Compound & Space group & Case & Functional & Remark & Result \\
\hline
cubic Cs$_{2}$MnBr$_{6}$ & Fm$\bar{3}$m & - & PBEsol & - & mean electron effective mass 0.65 electron masses \\
triclinic Cs$_{2}$SnPbSe$_{6}$ & P1 & - & HSE06 & doubtful: it relaxed to a cell whose proportions differ from the given one's by over 8% & formation energy -0.7 eV per atom \\
cubic Pd$_{6}$BBi$_{2}$ & Fm$\bar{3}$m & - & r²SCAN & doubtful & density of states within about 0.2 eV of the Fermi level 0.443 states/eV per atom \\
K2Ir2TeSe3 & Cm & - & optB88-vdW & doubtful: it includes the strain energy of another functional's geometry & formation energy -0.6 eV per atom \\
theta-Al2Cu & I4/mcm & Na substituting for Al, 25% Na & HSE12 & - & density of states within about 0.4 eV of the Fermi level 0.267 states/eV per atom \\
monoclinic Ag$_{4}$CuAl$_{3}$ & P2/m & neutral $\mathrm{Vac_{Al}}$ defect (next to 8 Ag and 4 Al), periodic cell with 32 atoms & HSE06 & - & density of states within about 0.4 eV of the Fermi level 0.234 states/eV per atom \\
TaW$_{2}$Mo & - & slab cut parallel to the (010) plane, film thickness ~11 Å, plane indexed on the ordered lattice, Ti replacing the outermost Mo atoms & MS-PBEl & - & work function 4.6 eV \\
tetragonal Y$_{4}$InGa$_{3}$Al$_{8}$ & I4/mmm & - & HSEsol & - & computed band gap 0.0 eV \\
tetragonal Ba$_{2}$Zn$_{3}$In$_{4}$Sn & P$\bar{4}$m2 & - & HSE06 & - & density of states within about 0.4 eV of the Fermi level 0.320 states/eV per atom \\
trigonal Ti$_{9}$In$_{3}$O$_{2}$ & P$\bar{3}$m1 & neutral $\mathrm{In_{Ti}}$ defect (13-fold site), 28-atom supercell, elemental reference states & MACE-MPA-0 (machine-learned potential) & - & formation energy 1.1 eV \\
rhombohedral CsHfTe$_{2}$ & R3m & - & LDA & - & density of states within about 0.4 eV of the Fermi level 0.513 states/eV per atom \\
orthorhombic Ta$_{6}$W$_{5}$Ru (001) & Immm & 13.6 Å thick film & PBEsol & - & work function 4.8 eV \\